Simulation summary

formula & space group & system & functional & remark & conduction band minimum below the vacuum level [eV] \\
\hline
CdH$_{2}$SnSr & P3m1 & (11$\bar{2}$0) surface, 7.1 Å film & PBEsol & - & 3.74 \\
Ge$_{2}$IN & Pmn2$_{1}$ & isolated sheet, 1 layer & rev-vdW-DF2 & - & 4.42 \\
GeS$_{2}$Sn & Pmc2$_{1}$ & isolated sheet, 2 layers & LDA & doubtful & 3.52 \\
AsBeNa & P6$_{3}$/mmc & (11$\bar{2}$0) surface, 7.6 Å film & PBEsol & - & 3.05 \\